{"formula": "AlGa3Pt4Sr2", "sg": "No. 115", "case": "+2% uniaxial deformation along [001]", "xc": "PET-MAD-S 1.6 (machine-learned potential)", "atomic volume [A^3/atom]": 19.9}